[HSE06 ΔSCF on r2SCAN+rVV10 geometries] amorphous SiO2 with 4.1 F per nm², Cl atom (bonded to Zr; one of 4 alike) of intact adsorbed ZrCl4, coverage 0.69 per nm² (remark: not checked against measurements; one small patch, and a learned potential made the glass; the surface is metastable, as it has a lower form): Cl 2p3/2 XPS chemical shift referenced to the Cl atom bonded to Zr in the free ZrCl4 molecule = -0.78 eV
[r2SCAN ΔSCF on r2SCAN+rVV10 geometries] β-Si3N4(0001) with 6.0 NH2 and 6.0 NH per nm², Cl atom (in Cl4H3N2Si2; bonded to Si; one of 4 alike) of the adsorbed product of the step N-Si(SiCl3)Cl2* + N2H4 → N-Si(SiCl3)Cl(NHNH2)* + HCl (earlier: Si2Cl6 binds at N-H and loses Cl as HCl; SiCl3 = trichlorosilyl), coverage 0.67 per nm² (remark: not checked against measurements; the product may have lower forms): Cl 2p3/2 XPS chemical shift referenced to the Cl atom bonded to Si in the free Si2Cl6 molecule = -1.81 eV, Cl 2p3/2 binding-energy shift excluding final-state relaxation, relative to Cl bound to Si in gaseous Si2Cl6 = -1.02 eV, electronic relaxation part of the chlorine 2p3/2 XPS shift, referenced to Cl attached to Si in Si2Cl6 vapour = -0.79 eV
[r2SCAN ΔSCF on r2SCAN+rVV10 geometries] clean (110)-oriented NiAl surface, Cl atom (bonded to W, and to Al of the surface; Cl-W 2.47 Å, Cl-surface Al 2.34 Å; one of 2 alike) of intact adsorbed WCl6, coverage 1.08 per nm² (remark: not checked against measurements; partly dissociated, with a bond stretched by over 18%; may be in another magnetic state; at best metastable, as a reacted form is lower): ΔBE(Cl 2p3/2) vs. Cl bonded to W in WCl6(g) (adsorbate-free surface work function Φ added) = -2.18 eV, Cl 2p3/2 BE shift, initial-state part (adsorbate-free surface WF added, reference: Cl bonded to W in gas-phase WCl6) = -0.14 eV, Cl 2p3/2 BE shift due to final-state effects, referenced to Cl bound to W in WCl6 vapor (WF of the adsorbate-free surface added to the BE) = -2.04 eV
[RPBE ΔSCF on r2SCAN+rVV10 geometries] clean C54-TiSi2(001), Cl atom (bonded to Ti of the surface; one of 3 alike) of reacted WCl6 (split into Cl3W (on Si and Ti) and 3 × Cl (on Ti)), coverage 0.64 per nm² (remark: not checked against measurements; the thin slab distorts; the surface is metastable, as it has a lower form; other products may be lower): ΔBE(Cl 2p3/2) vs. Cl bonded to W in WCl6(g) (adsorbate-free surface work function Φ added) = -4.03 eV
[r2SCAN ΔSCF on r2SCAN+rVV10 geometries] clean Ni(111), Cl atom (in ClMoO2; bonded to Mo) of the adsorbed product of the step MoO2Cl2 → MoO2Cl* + Cl*, coverage 1.20 per nm² (remark: not checked against measurements; the product may have lower forms): ΔBE(Cl 2p3/2) vs. Cl bonded to Mo in MoO2Cl2(g) (adsorbate-free surface work function Φ added) = -3.14 eV, Cl 2p3/2 BE shift, initial-state part (adsorbate-free surface WF added, reference: Cl bonded to Mo in gas-phase MoO2Cl2) = -0.80 eV, Cl 2p3/2 BE shift due to final-state effects, referenced to Cl bound to Mo in MoO2Cl2 vapor (WF of the adsorbate-free surface added to the BE) = -2.34 eV
[r2SCAN ΔSCF on r2SCAN+rVV10 geometries] clean Cu(100), Cl atom (in Cl5Si2; bonded to Si, and to Cu of the surface; Cl-Si 2.09 Å, Cl-surface Cu 2.60 Å) of reacted Si2Cl6 (split into Cl5Si2 (on Cu) and Cl (on Cu)), coverage 0.99 per nm² (remark: not checked against measurements; other products may be lower): ΔBE(Cl 2p3/2) vs. Cl bonded to Si in Si2Cl6(g) (adsorbate-free surface work function Φ added) = -1.94 eV, Cl 2p3/2 BE shift, initial-state part (adsorbate-free surface WF added, reference: Cl bonded to Si in gas-phase Si2Cl6) = 0.32 eV, Cl 2p3/2 BE shift due to final-state effects, referenced to Cl bound to Si in Si2Cl6 vapor (WF of the adsorbate-free surface added to the BE) = -2.26 eV
[PBEsol ΔSCF on r2SCAN+rVV10 geometries] Ir(111), with a quarter layer of O in fcc hollows (2×2), Cl atom (bonded to W, and to Ir of the surface; Cl-W 2.58 Å, Cl-surface Ir 2.40 Å) of intact adsorbed WOCl4, coverage 0.98 per nm² (remark: not checked against measurements; partly dissociated, with a bond stretched by over 18%; at best metastable, as a reacted form is lower; a bond of the surface opens): ΔBE(Cl 2p3/2) vs. Cl bonded to W in WOCl4(g) (adsorbate-free surface work function Φ added) = -2.16 eV
[r2SCAN ΔSCF on r2SCAN+rVV10 geometries] clean Ta(110), Cl atom (in ClSi; bonded to Si) of reacted SiCl4 (split into ClSi (on Ta) and 3 × Cl (on Ta)), coverage 0.81 per nm² (remark: not checked against measurements; other products may be lower): ΔBE(Cl 2p3/2) vs. Cl bonded to Si in SiCl4(g) (adsorbate-free surface work function Φ added) = -2.95 eV, Cl 2p3/2 BE shift, initial-state part (adsorbate-free surface WF added, reference: Cl bonded to Si in gas-phase SiCl4) = -0.44 eV, Cl 2p3/2 BE shift due to final-state effects, referenced to Cl bound to Si in SiCl4 vapor (WF of the adsorbate-free surface added to the BE) = -2.51 eV